In3S4 [I-43m]; DFT-r2SCAN; computed E_gap: 0.00 eV
Sn16O31Se [Fmm2], (110) surface; DFT-r2SCAN; surface energy per unit area: 1.52 J/m²
Zr₃InC₂ MAX phase; DFT-r2SCAN; crystal elongation from the Wulff construction: 1; degree of flatness of the equilibrium particle shape: 1.01; fraction of the Wulff shape covered by the predominant {hkl} family: 38 %; weighted surface energy of the Wulff shape: 1.92 J/m²; ΔE_f (5 nm particle): -0.654 eV per atom; particle sphericity from the Wulff construction: 0.91
SrAu2In2 [Pnma]; r2SCAN+rVV10; formation energy per atom: -0.62 eV per atom
Zn35MoO36 [Cm]; DFT-r2SCAN; formation energy per atom: -1.59 eV per atom
Ag₂CdIn₂Sn [Fmm2, #42]; r2SCAN+rVV10; weighted surface energy of the Wulff shape: 0.795 J/m²; fraction of the Wulff shape covered by the predominant {hkl} family: 14 %; degree of flatness of the equilibrium particle shape: 1; crystal elongation from the Wulff construction: 1.01; particle sphericity from the Wulff construction: 0.97; ΔE_f (5 nm particle): 0.129 eV per atom
NaMnF₄ [P2₁/c, #14]; DFT-HSE06; computed E_gap: 3.87 eV
SiH₂ [Cmcm, #63]; DFT-HSE06; mean atomic volume: 18.7 Å³/atom
KGeSb (112̄0) surface [P6₃mc, #186]; DFT-r2SCAN; surface energy per unit area: 0.49 J/m²
CaCrF₄ [I4/mcm, #140]; DFT-PBEsol; net magnetization: 0.00 μB per atom
La₃GaC (111) surface [Pm3̄m, #221]; DFT-r2SCAN; surface energy per unit area: 0.86 J/m²
AlAsO₃ (aluminum arsenite) [R3̄, #148]; r2SCAN+D4; formation energy per atom: -2.33 eV per atom